Calculated properties

C28H30N4O4 (P-1, #2); r²SCAN+rVV10; effective hole mass mh parallel to [1−11] 1.6 mₑ
ordered In0.5Al0.5N (Pna21, #33); r2SCAN meta-GGA; mh* along c 1.6 mₑ; hole effective mass along a 2.4 mₑ; hole mass along the b-axis 2.6 mₑ
Cu2Te4ThTl2 (C2/m, #12); r²SCAN+rVV10; hole mass along the b-axis 0.48 mₑ; m* of holes at 18° from the a-axis 2.0 mₑ; effective hole mass along a direction tilted 18° from the normal to the a–b plane 4.8 mₑ
F9FrRa2Zn2 (R3m, #160); r2SCAN meta-GGA; mh* (ab plane) 6.9 mₑ
ordered K1.5Li0.5PbO3 (C2/m, #12); r2SCAN meta-GGA; m* of holes at 5° from the a-axis 2.8 mₑ; hole mass along the b-axis 4.0 mₑ; effective hole mass along a direction tilted 5° from the normal to the a–b plane 7.2 mₑ
ordered BCl2I (Pm, #6); r²SCAN+rVV10; effective hole mass along a direction tilted 7° from the normal to the a–b plane 1.2 mₑ; m* of holes at 7° from the a-axis 3.6 mₑ
Br6ClSeTa3 (P3m1, #156); r²SCAN+rVV10; mh* (ab plane) 8.0 mₑ; mh* along c 7.7 mₑ
Na4O8Sc3Tc (R-3m, #166); r2SCAN meta-GGA; mh* (ab plane) 4.5 mₑ; mh* along c 20 mₑ
Bi4PbTe7 (P-3m1, #164); r²SCAN+rVV10; mh* (ab plane) 0.20 mₑ; mh* along c 1.2 mₑ
Y2Si4CN6 (P21/c); r2SCAN meta-GGA; m* of holes at 3° from the a-axis 1.8 mₑ; hole mass along the b-axis 1.9 mₑ; effective hole mass along a direction tilted 3° from the normal to the a–b plane 12 mₑ
BaO18V13 (P1, #1); r²SCAN+U; effective hole mass mh parallel to [111] 12 mₑ
HN6P3Sr (P21/c, #14); r2SCAN meta-GGA; effective mass of holes in a direction inclined at 19° to [101] 3.0 mₑ; hole mass along the b-axis 5.0 mₑ; effective mass of holes in a direction inclined at 28° to [10−1] 16 mₑ
CuTa2O6 (copper(II) tantalate) (Imm2, #44); r2SCAN meta-GGA; mh* along c 2.4 mₑ; hole mass along the b-axis 16 mₑ; hole effective mass along a 21 mₑ
C7H18N2 (Cmc21, #36); r²SCAN+rVV10; hole effective mass along a 1.2 mₑ; mh* along c 3.8 mₑ; hole mass along the b-axis 16 mₑ
C10H10N2O6 (P21/c, #14); r²SCAN+rVV10; mh* along c 1.8 mₑ; hole mass along the b-axis 4.5 mₑ
NbO9RbTi3 (Pmn21, #31); r2SCAN meta-GGA; hole effective mass along a 3.2 mₑ; hole mass along the b-axis 45 mₑ
AgLi5S3 (C2/c, #15); r2SCAN meta-GGA; mh* along c 0.40 mₑ; hole mass along the b-axis 1.4 mₑ; hole effective mass perpendicular to the bc plane 13 mₑ
C14H12CoN8 (P-1); r²SCAN+rVV10; effective mass of holes in a direction inclined at 14° to [10−1] 10 mₑ; effective mass of holes in a direction inclined at 20° to [1−11] 21 mₑ; effective mass of holes at 20° to the b-axis 42 mₑ
Cs3La2S6Sm (C2/m, #12); r²SCAN+rVV10; hole effective mass along a 1.2 mₑ; hole mass along the b-axis 1.2 mₑ; mh* (⊥ ab plane) 3.0 mₑ
K2NaTlBr4 (P2/m); r²SCAN+rVV10; effective hole mass along a direction tilted 5° from the normal to the a–b plane 0.86 mₑ; hole mass along the b-axis 3.3 mₑ; m* of holes at 5° from the a-axis 4.2 mₑ
P2S6Te (R3, #146); r²SCAN+rVV10; mh* (ab plane) 2.5 mₑ; mh* along c 0.92 mₑ
Ca2CuO3 (Immm); r2SCAN meta-GGA; hole mass along the b-axis 0.30 mₑ; mh* along c 3.0 mₑ; hole effective mass along a 29 mₑ
Li2NiO4Zr (I-4m2, #119); r²SCAN+U; mh* (ab plane) 1.1 mₑ; mh* along c 4.5 mₑ
Ge3Ru2 (P-4c2, #116); r2SCAN meta-GGA; mh* (ab plane) 0.49 mₑ; mh* along c 0.16 mₑ